DFT results

With rev-vdW-DF2, we obtain for the (010) surface of Hf2Ti2CN (space group Cmmm) (7.6 Å film) a calculated energy gap of 0.00 eV. With rev-vdW-DF2, we obtain for TiNbCo4 (space group F-43m) a N(E) within ~0.4 eV of EF of 1.455 states/eV per atom, a spin polarization near EF of -1.46 % and a largest on-site spin moment of 0.068 Bohr magnetons. Calculations on the (10-11) BaMg2Sb2 surface (space group P-3m1) (t_film = 14.9 Å) with HSE06+D3(BJ) yield a calculated energy gap of 1.34 eV. Calculations on ordered AlP0.75As0.25 (space group Amm2) with MS2 yield a V/N of 21.0 Å^3/atom. Calculations on a neutral Mn-on-Ni antisite (site 1 of 2) in MnNi3F8 (space group P2/m) (24-atom cell) with GGA-PBEsol yield a mean outward relaxation of the nearest neighbours around the defect of 0.057 Å and a maximum atomic displacement in the host lattice of 0.084 Å. Calculations on an indium atom occupying a germanium lattice site in LaAl2Ge2 (space group P-3m1) (site fraction 1/12) with GGA-PBE yield an energy of substitution of 0.99 eV. With HSE06, we obtain for the (11-20) ScZnInO4 surface (space group R3m) (t_film = 8.5 Å) an electron affinity of 2.87 eV. Calculations on the (111) AuCu3-type YSn3 surface (space group Pm-3m) (t_film = 8.1 Å) with GGA-PBEsol yield a N(E) within ~0.2 eV of EF of 0.497 states/eV per atom. With SevenNet-0 (machine-learned potential), we obtain for SnSiO4 (space group C2221) a minimum optical phonon frequency ω_min at the Γ point (imaginary modes negative) of 48.61 cm-1. Calculations on a gallium atom occupying a silicon lattice site (site 2 of 2) in ordered Ge0.5Si2.5N4 (space group I-4) (site fraction 1/10) with GFN1-xTB (tight binding) yield a calculated widest gap in the density of states around EF of 3.264 eV and a calculated E_gap (HOMO-LUMO) of 0.000 eV. With GGA-PBEsol, we obtain for Sc4InN5 (space group C2/m) an a of 10.53 Å, a b of 3.192 Å and a lattice constant c of 7.788 Å. With PET-OMAD-S (machine-learned potential), we obtain for Zn6SSe5 (space group Cm) a minimum optical phonon frequency ω_min at the Γ point (imaginary modes negative) of 54.26 cm-1.